1. C14 YOs2 (P63/mmc): PBEsol volume 17.5 Å³/atom
2. (100) AlGa₄P₅ surface (Imm2, no. 44), 5.8 Å slab: PBE ionization energy 5.48 eV
3. CdZn3SSe3 (R3m), neutral Cd vacancy, 32-atom cell: PBEsol+D3(BJ) (remark: doubtful: the moment doesn't fit the electron count, so bands are partly filled on this k-mesh) net spin moment of the cell 0.650 μB, largest spin moment on one atom 0.052 μB
4. AlN: PBE0@PBE calculated band gap 6.17 eV; vs expt.: band gap = 6.2 eV (2H, direct)
5. S (Pm-3m): PBE density of states within about 0.4 eV of the Fermi level 0.503 states/eV per atom
6. Al₄Sb₃As (P-43m, no. 215): PBEsol hole mass (harmonic mean over directions) 0.174 m_e, shear modulus (Hill average) 30.91 GPa, Young's modulus (Hill average) 78.67 GPa, highest zone-centre vibration of the computed cell 348.8 cm⁻¹, energy of mixing from AlSb and AlAs in the F-43m structure 23.06 meV/atom
7. ε-Ti₂N: PBE lattice constant a 4.953 Å, lattice constant c 3.034 Å, density 4.898 g/cm³, mean distance to the nearest neighbour 2.079 Å, shortest distance between two atoms 2.079 Å; vs expt.: a = 4.945, c = 3.034 Å (rutile), density = 4.91 g/cm³ (X-ray density)
8. ZnCdGe2As4 (I-4): PBEsol density 5.453 g/cm³, mean distance to the nearest neighbour 2.467 Å, lattice constant a 5.796 Å, lattice constant c 11.29 Å, mean distance from Cd to its 4 nearest neighbours 2.594 Å, mean distance from Zn to its 4 nearest neighbours 2.460 Å
9. SnSiC₂ (P3m1, no. 156), neutral Si vacancy (site 1 of 3), relative to the pure elements, supercell of 36 atoms: PBE (remark: doubtful: it includes the strain energy of another functional's geometry) defect formation energy 6.93 eV
10. FeSiO3 (C2/c), (001) surface, 7.5 Å film: PBE0 net moment 0.80 μB/atom
11. Ge₂SiN₄ (I-42d, no. 122), Sb-on-Ge substitution, substitution level 1/8: LDA (remark: doubtful) net spin moment of the cell 0.089 μB, largest spin moment on one atom 0.014 μB
12. In₃La (Pm-3m, no. 221): vdW-DF-C09 density of states within about 0.2 eV of the Fermi level 0.550 states/eV per atom